compound & system & functional & remark & E$_{B}$(Zr 3d, with defect) − E$_{B}$(Zr 3d, same atom without defect) [eV] & Zr 3d core-level shift in the initial-state approximation, with respect to the same atom in the absence of the defect [eV] & Zr 3d chemical shift due to final-state effects, relative to the same atom in the defect-free system [eV] \\
\hline
a-ZrO$_{2}$/a-Al$_{2}$O$_{3}$ stack & Zr atom (bonded to 6 O at 2.01 to 2.18 Å; 2.7 Å from the defect's centre; 3.0 Å into the amorphous ZrO2 from the interface) at interstitial H (charge +1; 4.1 Å into the amorphous ZrO2 from the interface) in a stack & PBEsol ΔSCF on HSE06 geometries & atoms' shifts narrowly missed their lab check; one small model of the interface & 0.31 & 0.30 & 0.01 \\